* Ba8Cr7SbF40 (P1): r2SCANh volume 14.2 Å³/atom
* CaRh2B2 (Fddd, #70), neutral Va_Ca, under calcium-rich conditions: r²SCAN defect formation energy 3.45 eV
* strontium metaborate (SrB2O4) (Pbcn, #60): r²SCAN density 3.35 g/cm³, energy above competing phases -12 meV/atom, cohesive energy 6.54 eV/atom
* YSc3O6 (Ia-3): HSEsol theoretical least direct gap 5.46 eV, density 4.32 g/cm³, energy above competing phases 34 meV/atom
* Sc2CuSe (P4/nmm, #129): r2SCAN+rVV10 energy of formation -0.92 eV/atom
* Zn3Ni36RhO40 (P-1, #2): r2SCANh energy of formation -1.45 eV/atom
* alpha-germanium(II) sulfide, start: r²SCAN: GW (G0W0 from r2SCAN) theoretical band gap 1.66 eV; vs lab value: band gap 1.8 eV (orthorhombic)
* Nb2Te (P2_1/m, #11): r2SCAN+D4 net moment 0.00 μB/atom
* ScIn31O48 (R3, #146): r2SCANh theoretical band gap with spin-orbit coupling 2.79 eV, density 7.21 g/cm³, energy above competing phases 23 meV/atom
* Sc3Te (Cmcm, #63): r²SCAN shear modulus 41 GPa, Young's modulus 102 GPa
* titanium(IV) carbonate (Ti(CO3)2) (P2_1/c, #14): DD-r2SCANH theoretical band gap 4.66 eV
* chalcopyrite BeSnP2, Si_P: r2SCAN, against HSE06's band edges defect's acceptor level, above the valence-band top 0.54 eV, defect's deepest level, from the nearer band edge 0.54 eV
* Rh4B (P4/mbm, #127), non-spin-polarized: r²SCAN volume 13.1 Å³/atom
* Mg2HgCdSe4 (I-42m): HSE net moment 0.00 μB/atom
* ZnBeSe2 (P-4m2, #115): r2SCAN+rVV10 bulk modulus 74 GPa
* LiCdInSe3 (Cm, #8): r2SCAN+rVV10 energy of formation -0.92 eV/atom
* KTlGeTe5 (I4/mcm, #140), (100) surface: r2SCAN+rVV10 ionization energy 4.74 eV
* Ag7PbCr8Hf8S32 (Fmm2, #42): r²SCAN bulk modulus 75 GPa
* BaSr2(AsO4)2 (R-3m): r²SCAN volume 14.4 Å³/atom
* Be4Te3Se (P-4m2, #115): HSE06 with spin-orbit coupling excess of the least direct gap over the band gap by HSE06 with spin-orbit coupling 0.00 eV, narrowing of HSE06's band gap by spin-orbit coupling 0.30 eV
* Ni6InSi (P4/mmm, #123), (111) surface: r²SCAN work function 4.53 eV
* BeHgSi2P4 (I-4, #82): HSE bulk modulus in HSE06 94 GPa, shear modulus in HSE06 59 GPa, Young's modulus in HSE06 147 GPa
* K2CeTe3O12 (R-3m, #166): HSE theoretical least direct gap 3.48 eV, theoretical band gap with spin-orbit coupling 3.45 eV
* α-Na2PtO3 (C2/c): HSE theoretical least direct gap 3.33 eV